{"compound": "Ca₂NiPdZn", "space_group": "Imm2", "system": "at 5 GPa", "method": "r²SCAN", "density of states within about 0.2 eV of the Fermi level [states/eV per atom]": 0.439}
{"compound": "CPbSiSn", "space_group": "P3m1", "method": "HSE", "density of states within about 0.2 eV of the Fermi level [states/eV per atom]": 0.259, "mean Fermi velocity [10⁵ m/s]": 8.966}
{"compound": "AuHfSn", "space_group": "F4̄3m", "method": "SCAN", "density of states within about 0.2 eV of the Fermi level [states/eV per atom]": 0.645, "mean Fermi velocity [10⁵ m/s]": 4.684}
{"compound": "Pt2Mo-type MoNi2", "space_group": "Immm", "system": "-3% biaxial strain in the (001) plane", "method": "r²SCAN+rVV10", "density of states within about 0.2 eV of the Fermi level [states/eV per atom]": 0.619, "mean Fermi velocity [10⁵ m/s]": 4.102, "energy relative to the unstrained cell [meV/atom]": 32.37, "mean in-plane stress, positive in tension [GPa]": -14.72}
{"compound": "BaSrZn2SiGe", "space_group": "P3m1", "method": "HSE", "density of states within about 0.2 eV of the Fermi level [states/eV per atom]": 0.143}
{"compound": "Ga₃PtSr", "space_group": "I4mm", "method": "r²SCAN+SOC", "density of states within about 0.2 eV of the Fermi level [states/eV per atom]": 0.389}
{"compound": "ZnPd2Cu", "space_group": "Fm-3m", "system": "on the lattice of MgPd2Cu", "method": "WC", "density of states within about 0.2 eV of the Fermi level [states/eV per atom]": 0.186, "mean Fermi velocity [10⁵ m/s]": 9.069}
{"compound": "FeNi2Te4", "space_group": "C2/m", "method": "rMS-RPBEl", "density of states within about 0.2 eV of the Fermi level [states/eV per atom]": 0.696}
{"compound": "AgSn₂", "space_group": "Fm3̄m", "system": "-0.8% biaxial strain in the (111) plane", "method": "HSEsol", "remark": "doubtful", "density of states within about 0.2 eV of the Fermi level [states/eV per atom]": 0.471, "mean Fermi velocity [10⁵ m/s]": 11.39}
{"compound": "C₂Sn₂Ta₃Ti", "space_group": "P3m1", "method": "GGA-PBEsol", "remark": "doubtful: the average over energy may be far from the value at the Fermi level itself, and can even change the other way", "density of states within about 0.2 eV of the Fermi level [states/eV per atom]": 0.493}
{"compound": "PPdY", "space_group": "P6₃/mmc", "system": "+3% biaxial strain in the (0001) plane, other dimensions held", "method": "WC", "remark": "doubtful: the average over energy may be far from the value at the Fermi level itself, and can even change the other way", "density of states within about 0.2 eV of the Fermi level [states/eV per atom]": 0.360}
{"compound": "GaRu₂SiY", "space_group": "I4mm", "method": "GGA-PBEsol", "density of states within about 0.2 eV of the Fermi level [states/eV per atom]": 0.525, "shear modulus (Hill average) [GPa]": 47.08, "Young's modulus (Hill average) [GPa]": 127.3, "elastic constant C11 [GPa]": 216.1, "elastic constant C12 [GPa]": 89.65, "elastic constant C13 [GPa]": 124.2}